1. elementary step CH3N(CH3)CH2CH2NCH3* → CH3NCH2CHN(CH3)CH3* + H* at the Ni/Si-terminated (111) surface of NiSi: optB88-vdW//rev-vdW-DF2 (remark: the same calculation in rev-vdW-DF2 missed its lab check) reaction barrier measured from the adsorbed reactant 1.39 eV
2. Al2O3 (amorphous) contacted on both sides by TiN(001), model's 14 Al atoms bonded to five O in the amorphous Al2O3 in a stack: PBEsol on r2SCAN geometries (remark: atoms' shifts narrowly missed their lab check; one small model of the interface; the stack has a lower, rebuilt form; the shift's zero is unsure by a few tenths of an eV; the frozen core made Al's shifts 12% off in test molecules) average initial-state contribution to the Al 2p binding-energy shift, measured from the mean line 3 to 5.5 Å into the amorphous Al2O3 from the metal 0.44 eV, minimum initial-state ΔEB(Al 2p) relative to the mean EB at 3–5.5 Å from the metal in amorphous Al2O3 -0.12 eV, maximum Al 2p initial-state CLS with respect to the average line position 3–5.5 Å from the metal in a-Al2O3 1.09 eV
3. gas-phase ion-pair formation e⁻ + ZnMe(CH2tBu) → Zn(CH2tBu)⁺ + CH3⁻ + e⁻: B2GP-PLYP-D3(BJ)//ωB97X-D3(BJ) (remark: not checked against measurements) 0 K thermochemical threshold energy 9.74 eV
4. 2H-tungsten diselenide, point defect Cl_Se, 2H polytype, at the measured lattice, charge +1, atom: Se with 3 W at 2.53 Å and 1 Cl at 3.24 Å, 3.2 Å from the defect: r²SCAN ground-state q_Bader(Se) -0.52 e, shift in the QTAIM atomic charge of Se from its value in the defect-free crystal 0.02 e
5. Sc/F co-doped o-HfO2 (nonpolar Pbcn, Sc on 3.12% of cation sites, F on 1.56% of anion sites), stress-free, one quasi-random Hf31ScO63F cell: r2SCAN+rVV10 CN_eff(Sc) 5.9, mean bond length of scandium atoms 2.092 angstrom, CN_eff(Hf) 5.8, mean bond length of hafnium atoms 2.080 angstrom, CN_eff(O) 2.9, mean bond length of oxygen atoms 2.079 angstrom
6. HfN (hafnium mononitride) [Fm-3m], Mn substituting for Hf at the cation-centred (111) coherent twin boundary: RPBE on r2SCAN geometries (remark: not checked against measurements) ΔE_seg (site adjacent to the fault plane, nearest position, negative = segregation favored) 0.404 eV, segregation energy at the lowest-energy site near the fault (negative = bound) 0.046 eV
7. amorphous Al2O3 with 7.2 OH per nm², inhibitor layer of 1,3-diisopropylimidazol-2-ylidene (bound by IiPr → IiPr*), 1.11 nm² cell: r2SCAN+rVV10 (remark: this method missed its lab check on layers' densities and losses; one more molecule would fit; one patch of a glass that a learned potential made; the slab has a lower form) reaction energy per additional molecule on increasing the coverage from 0 to 0.9 nm⁻² -2.02 eV, reaction energy per additional molecule on increasing the coverage from 0.9 to 1.8 nm⁻² -0.64 eV
8. B substituting for Si at the Σ5 (310)[001] symmetric tilt grain boundary in fluorite CoSi2, 1.12 solute atoms per nm²: r2SCAN + Landauer transport (remark: this method missed its lab check on pure metals' clean boundaries; a lower structure may exist; may not be converged) solute-induced increase in specific grain boundary resistance 0.36 fΩ m², area-specific resistance 2.71 fΩ m², average electron reflection coefficient 68.3 %, area-normalized Landauer conductance 0.2520 ×10¹⁵ S/m²